Calculated properties

compound; symmetry; system; method; calculated Eg [eV]; experiment
ScAu2Sn; I4/mmm; -; rev-vdW-DF2; 0.00; -
PbGe2Si2; R3m; cell parameters taken from SnGe2Si2; r2SCAN-L; 0.00; -
SnO; Pmn2_1; -2% isotropic strain within the (001) plane; DD-r2SCANH; 2.35; unstrained SnO (P4/nmm): band gap 0.7 eV (indirect, approximate)
Sr2AsCl; R-3m; -; GGA-PBEsol; 1.21; -